DFT results

| crystal | system | theory | remark | log₁₀ of the net reaction rate per surface site (s⁻¹) at 150 °C, side reactions ignored | log₁₀ of the net reaction rate per surface site (s⁻¹) at 250 °C, side reactions ignored | log₁₀ of the net reaction rate per surface site (s⁻¹) at 350 °C, side reactions ignored |
|---|---|---|---|---|---|---|
| (2×2)-O/Ru(0001) with 1/4 ML of O at hcp sites | reaction [C4H9S]* + Ru(EtCp)2 → EtCp* + [C4H9S]Ru(EtCp) (Ru(EtCp)2 = bis(ethylcyclopentadienyl)ruthenium) at a full inhibitor layer of butanethiol (bound by BuSH → C4H9S* + ½ H2; 5.7 per nm²), 10 Pa gas pressure, 1.76 nm² cell | transition-state theory on r2SCAN+rVV10 | not checked against measurements; a surface atom is drawn up, over an unknown barrier; from a constrained structure, not a true saddle; the final products' energy is unknown; with estimated vibrations | -87.6 | -71.0 | -59.6 |
| amorphous SiO2 with 4.1 OH/nm² | reaction O-[C3H9Si]* + CoCp(CO)2 → O-Co(CO)2* + [C3H9Si]C5H5 (CoCp(CO)2 = dicarbonyl(cyclopentadienyl)cobalt) at a full inhibitor layer of (dimethylamino)trimethylsilane (bound by SiMe3(NMe2) + H* → SiC3H9* + C2H7N; 2.8 per nm²), less one molecule per cell,, 10 Pa gas pressure, 1.45 nm² cell | transition-state theory on HSE06-D3(BJ)//r2SCAN+rVV10 | not checked against measurements; from a constrained structure, not a true saddle; one patch of a glass that a learned potential made; the final products' energy is unknown; the slab has a lower form; with estimated vibrations | -45.2 | -36.6 | -30.8 |